{"formula": "Ge7Se (1 0 0) surface", "sg": "C2/m", "xc": "r²SCAN", "ionization potential [eV]": 4.71}
{"formula": "Ba4ZrSb4", "sg": "P-1", "xc": "r²SCAN", "ΔEf [eV per atom]": -1.17}
{"formula": "NaCu3O2", "sg": "R-3m", "xc": "r2SCAN+U", "ΔEf [eV per atom]": -0.80}
{"formula": "Ba2SiSb4", "sg": "I-42d", "xc": "r²SCAN", "volumetric mass density [g/cm3]": 5.13, "decomposition energy (negative if stable) [meV/atom]": 81, "atomisation energy per atom [eV per atom]": 3.39}
{"formula": "Pt3Sn2Bi", "sg": "Cmcm", "xc": "Ziman's formula (on r2SCAN's electron-phonon coupling, with PBEsol's spin-orbit correction)", "phonon-limited TCR at room temperature (r2SCAN, including any SOC correction) [% per K]": 0.342}
{"formula": "CaSnN2", "sg": "R-3m", "case": "wavelength: 355, thickness: 2000, diameter: 50, bias: 3, gap: HSE06, bands: semilocal, electron mobility: 240, hole mobility: 68, shift: 0.3", "xc": "a device simulation on DFT inputs", "remark": "with an input set by hand", "electron mobility in the photodiode [cm²/Vs]": 240.0}
{"formula": "AcTa2O6", "sg": "P4/mmm", "xc": "r²SCAN", "computed band gap Eg [eV]": 0.00}
{"formula": "HgMoAsPSe2", "sg": "P3m1", "case": "no spin", "xc": "r2SCAN+rVV10", "V/N [Å^3/atom]": 22.5}
{"formula": "WMoN4", "sg": "P-6m2", "xc": "r²SCAN", "ΔEf [eV per atom]": -0.39}
{"formula": "HgInAlSe4", "sg": "I-4", "xc": "AMSET without the carriers' screening of phonons (r2SCAN's bands fitted to HSE06's, with spin-orbit coupling)", "μh (AMSET, 600 K) [cm²/Vs]": 9, "maximum p-type power factor at 600 K from AMSET [μW/(cm K²)]": 4.2, "p-type Seebeck coefficient S (10¹⁹ cm⁻³, 600 K, AMSET) [uV/K]": 333, "ZT_max (p-type, T = 600 K, κph assumed)": 0.17, "hole mobility μh at 600 K along the second-highest-mobility axis (AMSET) [cm²/Vs]": 10, "inverse hole lifetime due to polar phonons in the impurity-free crystal at 600 K [per ps]": 228.9}
{"formula": "Rb2AgAu2", "sg": "Immm", "xc": "r2SCAN+rVV10", "shear modulus G [GPa]": 17, "elastic modulus (E) [GPa]": 43}
{"formula": "NaSiB6", "sg": "Imma", "xc": "HSE06", "computed minimum vertical gap between the valence and conduction bands [eV]": 3.05}
{"formula": "Sr2Mg2O(BO3)2", "sg": "R-3m", "xc": "r²SCAN", "high-frequency dielectric constant": 2.57}
{"formula": "TiV2C3", "sg": "C2/m", "case": "spin-orbit: if heavy", "xc": "linear response in r2SCAN", "electron-phonon coupling constant λ": 0.70}
{"formula": "Tl2HgSnTe4", "sg": "I-42m", "xc": "QSGW", "computed band gap Eg [eV]": 0.77}
{"formula": "Na4NiRuO6", "sg": "C2", "xc": "r2SCAN+U", "V/N [Å^3/atom]": 10.8}
{"formula": "AgZn2InSe4", "sg": "Pmn21", "xc": "r²SCAN", "volumetric mass density [g/cm3]": 5.50, "atomisation energy per atom [eV per atom]": 2.97}
{"formula": "CrTaO4", "sg": "P2/m", "xc": "r2SCAN+U", "ΔEf [eV per atom]": -2.80}
{"formula": "NaCoPtO4", "sg": "Pmmn", "case": "(010) surface, no spin", "xc": "r²SCAN", "remark": "may be polar", "surface energy σ [J/m²]": 1.24}
{"formula": "MgCd2As2", "sg": "I41/acd", "xc": "HSE06", "computed minimum vertical gap between the valence and conduction bands [eV]": 0.76}
{"formula": "MgAl2GeN4", "sg": "Pmn21", "case": "temperature: 300", "xc": "r²SCAN", "phonon thermal conductivity κph in the direction where it is highest, from the Boltzmann equation with r2SCAN at room temperature [W/(m K)]": 93.43, "isotopically pure average lattice thermal conductivity at room temperature (r2SCAN, BTE) [W/(m K)]": 97.92, "fractional four-phonon contribution to the inverse lifetime of heat-carrying phonons at room temperature from Boltzmann transport theory at the r2SCAN level [%]": 1.6, "mean free path above which phonons carry half of the heat at room temperature (Boltzmann transport, r²SCAN) [nm]": 360.3, "aa component of the lattice thermal conductivity tensor at room temperature (BTE with r2SCAN force constants) [W/(m K)]": 90.56, "component of the lattice thermal conductivity tensor along b at room temperature (DFT-r2SCAN, BTE) [W/(m K)]": 83.42}
{"formula": "ZnBeTe2", "sg": "I-42d", "case": "temperature: 300", "xc": "r2SCAN+rVV10", "c-axis phonon thermal conductivity κph at room temperature (Boltzmann transport equation, r²SCAN meta-GGA) [W/(m K)]": 15.89, "isotope effect P = κ_pure/κ_nat − 1 on the lattice thermal conductivity at room temperature in vdW-corrected r2SCAN [%]": 6.0}
{"formula": "olivine Fe2GeS4 (0 0 1) surface", "xc": "r²SCAN", "surface energy σ [J/m²]": 0.54}
{"formula": "MgHg3Te4", "sg": "P-43m", "case": "temperature: 300", "xc": "Boltzmann equation in PET-MAD, on a structure that the potential relaxed and DFT didn't", "off-diagonal share of the lattice thermal conductivity at room temperature in an MLIP-based BTE calculation [%]": 9.58, "Γ_4ph/Γ_total of heat-carrying modes (300 K, BTE, ML potential) [%]": 41.6, "phonon mean-free-path at a normalised accumulated thermal conductivity of 0.5 at room temperature (Peierls–Boltzmann equation, ML interatomic potential) [nm]": 78.9, "MLIP lattice thermal conductivity in the a direction at room temperature from the phonon BTE [W/(m K)]": 0.95, "lattice contribution to the thermal conductivity along b at room temperature (Boltzmann transport, ML interatomic potential) [W/(m K)]": 0.95, "MLIP-based BTE lattice thermal conductivity along c at room temperature [W/(m K)]": 0.95}